Calculated properties

DD-RSH-CAM predicts that sodium replacing antimony (NaSb) in orthorhombic Sb$_{2}$Se$_{3}$ (on the 4c site with 6 Se neighbours at a mean 2.95 Å) has a r$_{min}$(Na–Se), charge state q = 0 of 2.89 Å, a Δr(Na) from the lattice site, q = 0 of 0.59 Å, a r$_{min}$(Na–Se), charge state q = -2 of 2.89 Å and a Δr(Na) from the lattice site, q = -2 of 0.23 Å.

DFT-HSE06 predicts that Na on W's site in free-standing monolayer 2H-WSe2 (remark: such sites, shapes and spins missed their lab check) has a separation between the Na atom and its closest neighbour, Se, for q = -1 of 2.70 Å, a Bader charge of the Na atom in charge state -1 of 0.81 e, a separation between the Na atom and its closest neighbour, Se, for q = -2 of 2.69 Å and a Bader charge of the Na atom in charge state -2 of 0.81 e.